Simulation summary

According to transition-state theory on rev-vdW-DF2//r2SCAN+rVV10, the reaction OctPO3H2 → C8H18O3P* + H* (by C-H scission; OctPO3H2 = octylphosphonic acid) on clean W(110) surface (1.48 nm² cell, gas at 10 Pa) (remark: this method missed its lab check on sticking probabilities; assumes that the H is carried off; crowded by its periodic images; with estimated vibrations) has a log10(net TOF / s⁻¹) at 150 °C, without competing reactions of 4.2, a log10(net TOF / s⁻¹) at 250 °C, without competing reactions of 4.2, a log10(net TOF / s⁻¹) at 350 °C, without competing reactions of 4.2 and a log10(net TOF / s⁻¹) at 450 °C, without competing reactions of 4.1.